DFT results

Compound, System, Theory, Remark, Result
polar o-phase (Pca21) HfO2 (011) film with 8 layers of metal ions and vacuum on both sides, "polar axis along c, 1 NH3 adsorbed on each surface per 37 Å² cell", one-shot HSE06 on r2SCAN+rVV10 orbitals and geometries, not checked against measurements; it may have no barrier to the lower form; sensitive to the arrangement of H; only metastable; the k-mesh can miss a band edge, "electron affinity (from the bulk band edge, polarization's positive face) -0.06 eV; electron affinity (from the bulk band edge, polarization's negative face) 2.35 eV"
isolated slab with 6 metal-atom layers built from bulk P21/c ZrO2 in the (100) orientation, "in-plane cell optimized, areas taken as A_0 (as cut), no surface passivation", r2SCAN+rVV10, not checked against measurements; the k-mesh can miss a band edge, "electron affinity (from the bulk band edge, mean of both faces) 3.64 eV"